Be-substituted 4H-SiC (P63mc, dopant concentration 7.6×10²⁰ cm⁻³, 1.56% of C positions), neutral dopant in a periodic supercell, quasi-cubic site with 4 Si neighbors, undoped r2SCAN lattice parameters, 3m site symmetry, without SOC by LAK on r2SCAN geometries (remark: not checked against measurements; another form is close in energy, and other methods may prefer it; the valence band edge is ill-defined) -> theoretical mean in-gap impurity-band position ⟨E_IB⟩ − E_VBM (majority spin) 0.50 eV, theoretical bottom of the majority-spin impurity band in the band gap, measured from the valence band maximum 0.15 eV, theoretical upper limit of the majority-spin band of impurity gap states above the valence-band maximum (VBM) 0.79 eV, occupation of the spin-up (majority) impurity band in the bandgap 100 %, Be-projected weight of the in-gap impurity band (majority spin) 24 %, projection of the spin-up (majority) in-gap impurity band onto the atoms adjacent to Be 26 %
AlAs (F-43m) with Ge on 6.25% of the Al sites (1.4×10²¹ cm⁻³), periodic array of neutral dopants, at the undoped r2SCAN lattice, no spin-orbit coupling by TASK on r2SCAN geometries (remark: not checked against measurements) -> theoretical mean in-gap impurity-band position ⟨E_IB⟩ − E_VBM (majority spin) 1.98 eV, theoretical bottom of the majority-spin impurity band in the band gap, measured from the valence band maximum 1.74 eV, theoretical upper limit of the majority-spin band of impurity gap states above the valence-band maximum (VBM) 2.08 eV, occupation of the spin-up (majority) impurity band in the bandgap 98 %, Ge-projected weight of the in-gap impurity band (majority spin) 31 %, projection of the spin-up (majority) in-gap impurity band onto the atoms adjacent to Ge 47 %
Cd-substituted 3C-SiC (F-43m, 1.56% of the Si sublattice, dopant concentration 7.6×10²⁰ cm⁻³), neutral dopants arranged periodically, fixed undoped r2SCAN cell, without spin-orbit interaction by r2SCAN (remark: not checked against measurements; the valence band edge is ill-defined) -> theoretical mean in-gap impurity-band position ⟨E_IB⟩ − E_VBM (majority spin) 0.17 eV, theoretical bottom of the majority-spin impurity band in the band gap, measured from the valence band maximum 0.06 eV, theoretical upper limit of the majority-spin band of impurity gap states above the valence-band maximum (VBM) 0.25 eV, occupation of the spin-up (majority) impurity band in the bandgap 100 %, Cd-projected weight of the in-gap impurity band (majority spin) 13 %, projection of the spin-up (majority) in-gap impurity band onto the atoms adjacent to Cd 32 %
AlSb (space group F-43m) doped with 5.4×10²⁰ cm⁻³ C occupying 3.12% of the Al sublattice, without spin-orbit coupling, r2SCAN+rVV10 cell size and shape kept as before doping, periodically spaced neutral dopants by TASK on r2SCAN geometries (remark: not checked against measurements) -> theoretical mean in-gap impurity-band position ⟨E_IB⟩ − E_VBM (majority spin) 0.80 eV, theoretical bottom of the majority-spin impurity band in the band gap, measured from the valence band maximum 0.46 eV, theoretical upper limit of the majority-spin band of impurity gap states above the valence-band maximum (VBM) 0.88 eV, occupation of the spin-up (majority) impurity band in the bandgap 92 %, C-projected weight of the in-gap impurity band (majority spin) 17 %, projection of the spin-up (majority) in-gap impurity band onto the atoms adjacent to C 50 %
InGaZnO4 (R3m) with V on 11.1% of the In sites (1.4×10²¹ cm⁻³), crystal with Ga and Zn in separate layers, periodic array of neutral dopants, at the undoped r2SCAN lattice, site symmetry m, no spin-orbit coupling by HSE06 on r2SCAN geometries (remark: not checked against measurements; another form is close in energy, and other methods may prefer it; the relaxation didn't fully converge) -> theoretical mean in-gap impurity-band position ⟨E_IB⟩ − E_VBM (majority spin) 1.05 eV, theoretical bottom of the majority-spin impurity band in the band gap, measured from the valence band maximum 0.96 eV, theoretical upper limit of the majority-spin band of impurity gap states above the valence-band maximum (VBM) 1.13 eV, occupation of the spin-up (majority) impurity band in the bandgap 100 %, V-projected weight of the in-gap impurity band (majority spin) 81 %, projection of the spin-up (majority) in-gap impurity band onto the atoms adjacent to V 10 %
2H-WSe2 (P63/mmc) with Re on 2% of the W sites (3.2×10²⁰ cm⁻³), bulk layered crystal, periodic array of neutral dopants, at the undoped r2SCAN+rVV10 lattice, site symmetry mm2, no spin-orbit coupling by r2SCAN on r2SCAN+rVV10 geometries (remark: not checked against measurements; another form is close in energy, and other methods may prefer it) -> theoretical mean in-gap impurity-band position ⟨E_IB⟩ − E_VBM (majority spin) 0.84 eV, theoretical bottom of the majority-spin impurity band in the band gap, measured from the valence band maximum 0.78 eV, theoretical upper limit of the majority-spin band of impurity gap states above the valence-band maximum (VBM) 0.87 eV, occupation of the spin-up (majority) impurity band in the bandgap 100 %, Re-projected weight of the in-gap impurity band (majority spin) 31 %, projection of the spin-up (majority) in-gap impurity band onto the atoms adjacent to Re 13 %
Si (Fd-3m) with Cd on 1.56% of the Si sites (7.7×10²⁰ cm⁻³), periodic array of neutral dopants, at the undoped r2SCAN lattice, no spin-orbit coupling by r2SCAN (remark: not checked against measurements; its carriers are neither clearly free nor bound; the valence band edge is ill-defined) -> theoretical mean in-gap impurity-band position ⟨E_IB⟩ − E_VBM (majority spin) 0.11 eV, theoretical bottom of the majority-spin impurity band in the band gap, measured from the valence band maximum -0.07 eV, theoretical upper limit of the majority-spin band of impurity gap states above the valence-band maximum (VBM) 0.32 eV, occupation of the spin-up (majority) impurity band in the bandgap 76 %, Cd-projected weight of the in-gap impurity band (majority spin) 14 %, projection of the spin-up (majority) in-gap impurity band onto the atoms adjacent to Cd 24 %
AlP (space group F-43m) doped with 3.8×10²⁰ cm⁻³ Si occupying 1.56% of the P sublattice, ordered doping, neutral -43m-symmetry centers, lattice parameters constrained to undoped r2SCAN values, excluding spin-orbit coupling by TASK on r2SCAN geometries (remark: not checked against measurements; another form is close in energy, and other methods may prefer it; its carriers are neither clearly free nor bound; the valence band edge is ill-defined) -> theoretical mean in-gap impurity-band position ⟨E_IB⟩ − E_VBM (majority spin) 0.10 eV, theoretical bottom of the majority-spin impurity band in the band gap, measured from the valence band maximum -0.03 eV, theoretical upper limit of the majority-spin band of impurity gap states above the valence-band maximum (VBM) 0.19 eV, occupation of the spin-up (majority) impurity band in the bandgap 100 %, Si-projected weight of the in-gap impurity band (majority spin) 17 %, projection of the spin-up (majority) in-gap impurity band onto the atoms adjacent to Si 11 %
P6₃mc phase of GaN with 1.39% of its gallium atoms replaced by lead (6.1×10²⁰ cm⁻³), neutral dopants arranged periodically, fixed undoped r2SCAN cell, without spin-orbit interaction by LAK on r2SCAN geometries (remark: not checked against measurements) -> theoretical mean in-gap impurity-band position ⟨E_IB⟩ − E_VBM (majority spin) 2.00 eV, theoretical bottom of the majority-spin impurity band in the band gap, measured from the valence band maximum 1.83 eV, theoretical upper limit of the majority-spin band of impurity gap states above the valence-band maximum (VBM) 2.04 eV, occupation of the spin-up (majority) impurity band in the bandgap 100 %, Pb-projected weight of the in-gap impurity band (majority spin) 31 %, projection of the spin-up (majority) in-gap impurity band onto the atoms adjacent to Pb 52 %
GaAs:Zr (F-43m, [Zr] = 1.4×10²¹ cm⁻³, 6.25% of the Ga sublattice), neutral dopants arranged periodically, fixed undoped r2SCAN cell, without spin-orbit interaction by HSE06 on r2SCAN geometries (remark: not checked against measurements) -> theoretical mean in-gap impurity-band position ⟨E_IB⟩ − E_VBM (majority spin) 1.45 eV, theoretical bottom of the majority-spin impurity band in the band gap, measured from the valence band maximum 1.27 eV, theoretical upper limit of the majority-spin band of impurity gap states above the valence-band maximum (VBM) 1.60 eV, occupation of the spin-up (majority) impurity band in the bandgap 77 %, Zr-projected weight of the in-gap impurity band (majority spin) 66 %, projection of the spin-up (majority) in-gap impurity band onto the atoms adjacent to Zr 4 %
AlSb (space group F-43m) doped with 2.7×10²⁰ cm⁻³ Si occupying 1.56% of the Al sublattice, without spin-orbit coupling, r2SCAN+rVV10 cell size and shape kept as before doping, periodically spaced neutral dopants by TASK on r2SCAN geometries (remark: not checked against measurements) -> theoretical mean in-gap impurity-band position ⟨E_IB⟩ − E_VBM (majority spin) 1.77 eV, theoretical bottom of the majority-spin impurity band in the band gap, measured from the valence band maximum 1.50 eV, theoretical upper limit of the majority-spin band of impurity gap states above the valence-band maximum (VBM) 1.85 eV, occupation of the spin-up (majority) impurity band in the bandgap 91 %, Si-projected weight of the in-gap impurity band (majority spin) 20 %, projection of the spin-up (majority) in-gap impurity band onto the atoms adjacent to Si 48 %